Q: What does DFT-r2SCAN give for hexagonal La₃Au₅Si₂ (space group P-6m2)?
A: The volume is 23.2 Å³/atom.

Task: estimate the DFT-PBEsol result for cubic Nb₃Mn (space group Pm-3n) (remark: the magnetic order is undecided).
Answer: largest atomic moment 1.01 μB, magnetisation 0.00 T, size of the spin polarisation at Fermi level 0.00 % and lead of parallel spins over the best other order -3 meV per magnetic atom

Task: estimate the r²SCAN+U result for BiWO4 (space group P21) (remark: the magnetic order is undecided).
Answer: largest atomic moment 0.55 μB, magnetisation 0.14 T and lead of parallel spins over the best other order 0.0 meV per magnetic atom

Task: estimate the r²SCAN+rVV10 result for AlPSe2S2 (space group P222).
Answer: density 2.86 g/cm³, energy above competing phases 35 meV/atom and cohesive energy 3.69 eV/atom

Q: What does the RPA on formation and cohesion (on r²SCAN's orbitals) give for tetragonal SrRu₂As₂ (space group I4/mmm) (remark: from grey As)?
A: The formation energy by the RPA is -0.68 eV per atom.

Task: estimate the DFT-r2SCAN result for monoclinic Al₂W₃N₆ (space group Cm).
Answer: energy above competing phases -13 meV/atom

Task: estimate the PBEsol+DMFT at 600 K with a fixed double counting, paramagnetic result for orthorhombic Zr₄V₃CrAs₄ (space group Pmmm) (double counting: fixed, bands: pbesol, kelvin: 600).
Answer: paramagnet's gap by DMFT 0.0 eV, mass enhancement by DMFT 1.56, electronic heat capacity coefficient γ by DMFT, per formula unit 49.9 mJ/(mol K²), lasting local moment by DMFT 1.27 μB and instantaneous local moment by DMFT 2.35 μB

Q: What does r²SCAN+DMFT at 600 K give for orthorhombic Ru₂O₅ (space group Pbcm)?
A: The magnetic ions' share of the states at the poorer edge of the gap by DMFT, taken as 0 if there is no gap or a wide band sets it is 0.00 %.

Q: What does DFT-r2SCAN give for monoclinic Mn₃SiO₈ (space group C2/m)?
A: The gain of a spin spiral over the lowest collinear order is 2.6 meV per magnetic atom, the twist of the spin spiral is 344 ° per nm, the period of the spin spiral is 10 Å and the angle from collinear of the spiral's nearest spins that turn is 83 °.

When Bi2O3 (P21/c) is measured, the cohesive energy is 3.61 eV per atom (heats of formation). When Bi2O3 (monoclinic, P21/c) is measured, the density is 9.04 g/cm³.
Q: What does DFT-r2SCAN give for cubic Bi₂O₃ (space group I-43d)?
A: The density is 7.07 g/cm³, the energy above competing phases is 161 meV/atom and the cohesive energy is 3.74 eV/atom.

Task: estimate the DFT-r2SCAN result for hexagonal In₂NbO₅ (space group P6₃/mmc).
Answer: density 5.67 g/cm³, energy above competing phases 288 meV/atom, cohesive energy 5.16 eV/atom and states at Fermi level 0.05 per eV per atom

Task: estimate the DFT-r2SCAN result for monoclinic Mg₃TiO₅ (space group C2).
Answer: density 3.59 g/cm³, energy above competing phases 38 meV/atom and cohesive energy 5.75 eV/atom

Task: estimate the DFT-r2SCAN result for rhombohedral Zr₂TiN₄ (space group R-3m).
Answer: calculated least direct gap 0.15 eV

Q: What does PBE0 give for trigonal CsLiCl₂ (space group P3₁21)?
A: The net moment is 0.00 μB/atom.

Task: estimate the DFT-r2SCAN result for monoclinic Al₃RuO₆ (space group P2/c).
Answer: volume 9.0 Å³/atom

Task: estimate the DFT-HSE06 result for cubic Bi₁₂NiO₂₀ (space group I23) (remark: the magnetic order is undecided).
Answer: net moment 0.12 μB/atom